[r²SCAN] Cd2ZnTe3 (cadmium zinc telluride) (Immm): formation energy per atom = -0.33 eV/atom
[HSE06] Ga4Bi2SeS (I-4m2): formation energy per atom = -0.12 eV/atom
[r²SCAN] In3BSb4 (P4/mmm): formation energy per atom = 0.34 eV/atom
[rVV10] C22H25Br2NO2S2Si (P-1): formation energy per atom = -0.17 eV/atom
[optPBE-vdW] Al-Pt-Ni compound Al5PtNi2 (I4/mmm): formation energy per atom = -0.56 eV/atom
[LDA] Pt-Co-Cu compound Pt2Co5Cu (Cmmm): formation energy per atom = 0.01 eV/atom
[HSE06+D3(BJ)] TiPtO4 (titanium platinum oxide) (Cmmm) (remark: doubtful: it includes the strain energy of another functional's geometry): formation energy per atom = -1.84 eV/atom
[HSE06] Sc6FeSe2 (scandium iron selenide) (P-62m) (remark: doubtful: it includes the strain energy of another functional's geometry): formation energy per atom = -0.65 eV/atom
[PBEsol] Sc2PbZrO6 (scandium lead zirconium oxide) (R3): formation energy per atom = -3.06 eV/atom
[SevenNet-0 (machine-learned potential)] K3SeO4F (I4/mcm): formation energy per atom = -1.73 eV/atom
[SG4] Ti2InTe4 (titanium indium telluride) (P2/m) (remark: doubtful: it includes the strain energy of another functional's geometry): formation energy per atom = -0.56 eV/atom
[LDA] Sr2CdO3 (I4/mmm) (remark: doubtful: it includes the strain energy of another functional's geometry): formation energy per atom = -2.42 eV/atom
[MACE-MPA-0 (machine-learned potential)] BaTiAs2O8 (C2/m): formation energy per atom = -2.24 eV/atom
[RPA@r²SCAN] AgScF4 (silver scandium fluoride) (P4/mmm): formation energy per atom = -3.07 eV/atom
[PBEsol] Cu2ZnSiS3Te (Cc): formation energy per atom = -0.42 eV/atom
[optB88-vdW] ordered In0.4Ga0.2Al0.4N (I-4m2): formation energy per atom = -0.87 eV/atom